DFT results

## gas-phase electron-impact dissociative ionization CCl$_2$I$_2$ + e⁻ → I⁺ + CCl$_2$I + 2e⁻
B2GP-PLYP-D3(BJ)//ωB97X-D3(BJ) results
remark: this method's mean absolute error is over its lab check's limit
0 K thermochemical threshold energy: 11.89 eV

## gas-phase dissociative ionization e⁻ + SiMe2(OiPr) → SiMe(OiPr)⁺ + CH3 + 2 e⁻
ωB97M-V//ωB97X-D3(BJ) results
remark: not checked against measurements
0 K thermochemical threshold energy: 9.82 eV

## gas-phase dissociative ionization e⁻ + HfCp(OMe)3 → Hf(OMe)3 + Cp⁺ + 2 e⁻
r2SCAN-D4//ωB97X-D3(BJ) results
remark: not checked against measurements
0 K thermochemical threshold energy: 12.17 eV

## the gas-phase dissociative ionization e⁻ + Ru(acac)2(CO) → Ru(acac)2 + CO⁺ + 2 e⁻, acac: acetylacetonato
ωB97M-V//ωB97X-D3(BJ) results
remark: not checked against measurements
0 K thermochemical threshold energy: 15.75 eV